With PBEsol, we obtain for a (100) film of MgY2S3 (about 8 Å thick ({110} on the underlying cubic axes), with La for the outermost Y) an E_vac − E_F of 2.33 eV.
With HISS, we obtain for the (001) facet of Pt4In intermetallic [Imma] (13.9 Å thick film) an E_vac − E_F of 4.52 eV.
With PET-OMat-S (machine-learned potential), we obtain for the (10-10) facet of ZrRhGa intermetallic [P-62m] (18.7 Å thick film) a γ_surf of 1.74 J/m².
Calculations on Ni2AgCu3 intermetallic [P4/mmm] with PBEsol+DMFT yield a largest persistent d-electron local moment in the paramagnet of 0.247 Bohr magnetons, a largest instantaneous d-shell magnetic moment of 0.983 Bohr magnetons and a mass enhancement m*/m of 1.798.
With SevenNet-0 (machine-learned potential), we obtain for Al substituting for Sn in TaSn2 [I4/mcm] (1 in 16) a substitution energy of 0.07 eV.
Calculations on a neutral tungsten-on-niobium antisite defect (W_Nb) in NbW7 intermetallic [R-3m] (32-atom simulation cell) with r2SCAN+D3(BJ)+SOC yield a DOS near E_F (about ±0.4 eV) of 0.366 states/eV per atom.
With r2SCAN, we obtain for the (010) facet of Si4C3Ge [Pmn21] (11.5 Å thick film) an average nearest-neighbor distance of 1.938 angstrom, a geometric slab thickness excluding atomic radii of 11.97 angstrom and a shortest nearest-neighbor distance of 1.832 angstrom.
Measurements on GeTe (R3m) find an electron affinity of 4.2 eV (2e+20 carriers per cm³, from Al-Al2O3-GeTe junction, tunnelling). With LDA, we obtain for an ultrathin sheet of germanium telluride [R-3m] (2-layer) a conduction band minimum below the vacuum level of 4.29 eV.
Calculations on Mn2VGeN [I4/mcm] with BEEF-vdW (remark: doubtful) yield an E_form of -0.37 eV per atom.
Calculations on a neutral nitrogen vacancy (V_N) (site 3 of 5) in Hf8CN7 [P2/m] (32-atom cell, μ_i = μ_i(pure element)) with OFR2 (remark: doubtful: it includes the strain energy of another functional's geometry) yield an E_form of 3.93 eV.
With HISS, we obtain for HfMoZr4N6 (hafnium molybdenum zirconium nitride) [Pm] a DOS near E_F (about ±0.4 eV) of 0.236 states/eV per atom.
Calculations on an ultrathin sheet of 2H-vanadium diselenide (1 monolayer) with rVV10 yield a magnetization M of 0.33 Bohr magnetons per atom.
Calculations on the (010) facet of CdZn3S3Se [Cm] (9.8 Å thick film) with N12-SX yield a computed minimum direct energy gap of 3.313 eV.
Calculations on the (010) facet of Cd2ZnSeTe2 [Cm] (6.6 Å thick film) with HSE03 yield a computed minimum direct energy gap of 2.212 eV.
Calculations on Ir substituting for Ge in hexagonal Mn3Ge [P63/mmc] (1 in 6) with r2SCAN yield a DOS near E_F (about ±0.4 eV) of 0.745 states/eV per atom, a spin polarization near the Fermi level of -30.46 %, a cell spin magnetic moment of 63.73 Bohr magnetons and a largest atomic spin magnetic moment of 3.672 Bohr magnetons.
In experiments on bulk Ti2InN (Cr2AlC type, P63/mmc), the band gap is 0 eV (a metal, no gap). With HSE06, we obtain for the (11-20) facet of Ti2InN (titanium indium nitride) [R3m] (9.1 Å thick film) a computed bandgap of 0.00 eV.
With LDA, we obtain for Sr2NiCuP2 [P-6m2] a DOS near E_F (about ±0.2 eV) of 0.398 states/eV per atom.
With HSE06, we obtain for the (001) surface of CdS [P42/mnm] (10.4 Å film) a γ_surf of 0.45 J/m².
Calculations on the (001) surface of cotunnite-type MnF2 [Pnma] (6.9 Å film) with HSE06 (remark: not the ground state; doubtful: the cells may differ in a second way, such as a distortion that only some of them made, so their differences needn't come from the stated change) yield a γ_surf of 0.07 J/m².
With HSE06, we obtain for the (100) facet of In5P4As [I-4] (18.7 Å thick film) an ionisation energy of 4.87 eV.
Calculations on vanadium on the tantalum site (13-fold site) in a sheet of Ta2S (tantalum sulfide) (doped with 25% vanadium) with PBEsol (remark: doubtful: the moment doesn't fit the electron count, so bands are partly filled on this k-mesh) yield a computed energy of the lowest unoccupied state relative to the highest occupied state of 0.000 eV.
Calculations on Sc2TeS [P63/mmc] with MACE-MPA-0 (machine-learned potential) yield a modulus of rigidity (Hill average) of 50.83 GPa, a modulus of elasticity (Hill average) of 124.7 GPa, a c11 of 131.0 GPa, a c12 of 42.72 GPa, a c13 of 50.07 GPa and a c33 of 136.9 GPa.
With HSE06+D3(BJ), we obtain for CaB2N4H16 [C2/m] a computed widest gap in the density of states around E_F of 7.156 eV and a computed energy of the lowest unoccupied state relative to the highest occupied state of 7.156 eV.
Calculations on tin on the arsenic site (Sn_As) (site 1 of 3) in In6NP2As3 [P1] (1 of 12 replaced) with r2SCAN yield an a-axis lattice constant of 4.125 angstrom, a b-axis length of 7.243 angstrom, a unit cell dimension c of 11.01 angstrom, a mean distance between the dopant and its 4 nearest neighbours of 2.725 angstrom and a volume change per atom of 0.903 %.
Calculations on the (110) facet of VAlO3 (vanadium aluminum oxide) [P21/m] (10.4 Å thick film) with r2SCAN (remark: not the ground state) yield a magnetization M of 0.40 Bohr magnetons per atom.
Calculations on the (100) facet of strontium peroxide [Cmcm] (5.2 Å thick film) with PBEsol yield a γ_surf of 0.39 J/m².
With r2SCAN, we obtain for a neutral O vacancy in BaMgO2 [P3121] (36-atom cell, from the pure elements) an E_form of 6.41 eV.
Calculations on cobalt on the copper site (Co_Cu) in Sr2CuO2At [R-3m] (1 of 4 replaced) with LDA yield a cell spin magnetic moment of 2 Bohr magnetons and a largest atomic spin magnetic moment of 1.766 Bohr magnetons.
Calculations on the (11-20) facet of FrKI2 (francium potassium iodide) [R-3m] (13.0 Å thick film) with HSE06 yield a computed minimum direct energy gap of 4.160 eV.
Calculations on copper on the cobalt site (Cu_Co) (next to 5 Co, 2 Nb and 6 Ti) in Ti5NbCo6 intermetallic [C2/m] (1 of 12 replaced) with r2SCAN yield a DOS near E_F (about ±0.4 eV) of 0.854 states/eV per atom.
With PBEsol, we obtain for the (100) facet of NbNiSi2 (niobium nickel silicide) [P4/nmm] (7.1 Å thick film) an E_vac − E_F of 4.67 eV.
With r2SCAN, we obtain for the (010) facet of Ti3Ir2CuGaAl2 [Amm2] (6.2 Å thick film) a γ_surf of 2.51 J/m².